1. Si (Fd-3m), ordered alloy with Ge on 1 of 2 Si sites, SiGe (F-43m), uncharged cell, stretched in the [111] direction with all other strains free to relax: DFT (r2SCAN) strain energy at 1% tensile strain 1.2 meV per atom, strain energy at 2.5% tensile strain 7.2 meV per atom, strain energy at 5% tensile strain 27.9 meV per atom, strain energy at 7.5% tensile strain 60.2 meV per atom, strain energy at 10% tensile strain 102.6 meV per atom, strain energy at 12.5% tensile strain 152.5 meV per atom